Q: What does LDA (VWN) give for AgCuIn [P-6m2]?
A: The density of electronic states g(E) within roughly 0.4 eV on either side of the Fermi level is 0.250 states/eV per atom.

Task: estimate the DFT-r2SCAN result for FeCuSn [Cmcm].
Answer: density of electronic states g(E) within roughly 0.4 eV on either side of the Fermi level 0.415 states/eV per atom and highest spin magnetic moment among all atomic sites 2.796 Bohr magnetons

Task: estimate the AM05 result for FeNi₇B₄ [Cmm2] (shear strain of +3% between the [001] and [010] directions).
Answer: density of electronic states g(E) within roughly 0.4 eV on either side of the Fermi level 0.707 states/eV per atom, spin polarization ratio near the Fermi energy -10.96 % and highest spin magnetic moment among all atomic sites 1.612 Bohr magnetons

Q: What does DFT-PBEsol give for Mg₂VSb₃ [Cmc2₁] (cell parameters taken from Mg₂PSb₃)?
A: The density of electronic states g(E) within roughly 0.4 eV on either side of the Fermi level is 0.718 states/eV per atom, the spin polarization ratio near the Fermi energy is 21.34 % and the highest spin magnetic moment among all atomic sites is 1.592 Bohr magnetons.

Task: estimate the DFT-HSE06 result for TiW₃Co₈ [P-4m2].
Answer: density of electronic states g(E) within roughly 0.4 eV on either side of the Fermi level 0.494 states/eV per atom, spin polarization ratio near the Fermi energy -9.50 % and highest spin magnetic moment among all atomic sites 2.253 Bohr magnetons

Q: What does vdW-DF3-opt2 give for Mo₅Ge₃ [I4/mcm]?
A: The density of electronic states g(E) within roughly 0.4 eV on either side of the Fermi level is 0.690 states/eV per atom.

Task: estimate the DFT-PBEsol result for Mn₃FeCo₂Ni₆ [Pmm2] (+2% biaxial strain parallel to (001)).
Answer: density of electronic states g(E) within roughly 0.4 eV on either side of the Fermi level 1.264 states/eV per atom, spin polarization ratio near the Fermi energy 11.38 %, highest spin magnetic moment among all atomic sites 2.842 Bohr magnetons and avg. in-plane stress (+ = tension) 8.275 GPa

Q: What does DFT-HSE06 give for PdPtBi₂O₈ [P2/m]?
A: The density of electronic states g(E) within roughly 0.4 eV on either side of the Fermi level is 0.220 states/eV per atom.

Task: estimate the r2SCAN+D3(BJ) result for Nb₁₆CuPt [Cmmm] (+2.4% biaxial strain parallel to (010)).
Answer: density of electronic states g(E) within roughly 0.4 eV on either side of the Fermi level 0.931 states/eV per atom, ΔE vs. the undeformed cell 12.46 meV atom⁻¹ and avg. in-plane stress (+ = tension) 4.535 GPa

Task: estimate the vdW-DF2 result for Mg₂GdAg [I4/mmm].
Answer: density of electronic states g(E) within roughly 0.4 eV on either side of the Fermi level 1.821 states/eV per atom and highest spin magnetic moment among all atomic sites 6.843 Bohr magnetons

Task: estimate the DFT-r2SCAN result for Fe₈GaC₄ [I4/m] (cell parameters taken from Fe₈GaN₄).
Answer: density of electronic states g(E) within roughly 0.4 eV on either side of the Fermi level 0.689 states/eV per atom, spin polarization ratio near the Fermi energy -63.84 % and highest spin magnetic moment among all atomic sites 1.907 Bohr magnetons

Q: What does DFT-PBEsol give for Sr₃Ta₂O₃S₄ [P6₃] (cell parameters taken from Ba₃Ta₂O₃S₄)?
A: The density of electronic states g(E) within roughly 0.4 eV on either side of the Fermi level is 0.285 states/eV per atom.

Task: estimate the DFT-PBEsol result for Co4Pd4PtRu4 [I4/m] (on the lattice of Co4Pd4PtNi4).
Answer: density of electronic states g(E) within roughly 0.4 eV on either side of the Fermi level 1.235 states/eV per atom, spin polarization ratio near the Fermi energy -20.25 % and highest spin magnetic moment among all atomic sites 1.275 Bohr magnetons

Task: estimate the DFT-PBEsol result for Cu3AgPb2Te6 [P1] (+1.5% uniaxial strain along [001]).
Answer: density of electronic states g(E) within roughly 0.4 eV on either side of the Fermi level 0.530 states/eV per atom, ΔE vs. the undeformed cell 0.815 meV atom⁻¹ and uniaxial stress σ (positive in tension) 0.537 GPa

Q: What does DFT-HSE06 give for NiWSe₄ [P2/c]?
A: The density of electronic states g(E) within roughly 0.4 eV on either side of the Fermi level is 0.464 states/eV per atom.

Q: What does PBEsol+SOC give for NiAgB₂F₈ [P-3m1] (remark: doubtful: the average over energy may be far from the value at the Fermi level itself, and can even change the other way)?
A: The density of electronic states g(E) within roughly 0.4 eV on either side of the Fermi level is 0.293 states/eV per atom.